{"compound": "Mo3NbC2N2", "space_group": "P-6m2, No. 187", "system": "neutral Mo vacancy (next to 6 C), pure-element reservoirs, 32-atom supercell", "method": "DFT-r2SCAN", "E_form [eV]": 5.99}
{"compound": "Mo3TiSe8", "space_group": "Pmm2, No. 25", "system": "neutral Se vacancy (site 3 of 4), pure-element reservoirs, 48-atom supercell", "method": "DFT-r2SCAN", "remark": "doubtful: it includes the strain energy of another functional's geometry", "E_form [eV]": 3.04}
{"compound": "Ge6STe5", "space_group": "Pm, No. 6", "system": "neutral Te vacancy (site 4 of 5), pure-element reservoirs, 24-atom supercell", "method": "DFT-HSE06", "remark": "doubtful: it includes the strain energy of another functional's geometry", "E_form [eV]": 1.82}
{"compound": "ZnAuRh2Ba4", "space_group": "P-6m2, No. 187", "system": "neutral Zn-on-Au antisite, pure-element reservoirs, 32-atom supercell", "method": "DFT-HSE06", "remark": "doubtful: it includes the strain energy of another functional's geometry", "E_form [eV]": -0.14}